Computed values

Compound  Space group  Case  Functional  Remark  Isotropic ¹⁷⁷Hf hyperfine coupling a [MHz]  Axial ¹⁷⁷Hf hyperfine coupling b (A∥ = a + 2b) [MHz]
monoclinic HfO2  P21/c  Ta on Hf's site next to Y on Hf's site, charge -1, spin 1/2, about C1 symmetry, nucleus: Hf with 7 O at 2.04 to 2.24 Å, 3.41 Å from the atom with the most spin  r2SCAN on HSE06 geometries  hardly checked against measurements for such a metal; the isotropic part lacks core polarization  20.5  -0.31
ordered Hf0.5Zr0.5O2  Pc  F–Ta defect pair (F_O–Ta_Hf), polar orthorhombic phase, Hf and Zr in alternate (001) planes, charge -1, spin 1/2, on the O site with 2 Hf and 2 Zr at a mean 2.19 Å, about C1 symmetry, nucleus: Hf with 7 O at 2.09 to 2.29 Å, 3.32 Å from the atom with the most spin  DD-PBE0 on HSE06 geometries  hardly checked against measurements for such a metal; this charge is never the stable one; the isotropic part lacks core polarization  -8.05  1.73